Simulation summary

At the DFT (r2SCAN) level, a Zn atom (bonded to 4 O; 3.47 Å from the defect) at an O vacancy holding one H (charge -1; as H on metal; the missing O was bonded to 1 In, 1 Ga and 1 Zn; nearest metals Ga at 1.5 Å, In at 1.9 Å, Zn at 2.4 Å, Ga at 3.4 Å and Ga at 3.6 Å) in non-crystalline In–Ga–Zn oxide with [In]:[Ga]:[Zn] = 2:1:1 (remark: such values missed their lab check; a learned potential made the glass; it may ionize in a larger cell; metals trap two of the electrons, and in HSE06 such forms are almost never as stable as charge +1) shows a C_Q(⁶⁷Zn) of -30.8 MHz and a η_Q of 0.21.